DFT results

InP, C atom occupying an In lattice site (C_In), charge state -1, C relaxed off-center by DFT (r2SCAN) (remark: rough, as its electronic state depends on the k-points) → distance r(C–P) to the 3 nearest P atoms adjacent to C or to its site before relaxation 1.83 Å, spring constant for stretching between carbon and each of the 3 closest phosphorus atoms adjacent to it or to its initial position 10.3 eV/Å², C–P distance (4th nearest P among the neighbors of C and of its original site) 3.29 Å, longitudinal spring constant between carbon and its 4th nearest phosphorus atom among the neighbors of its relaxed and initial positions 0.5 eV/Å²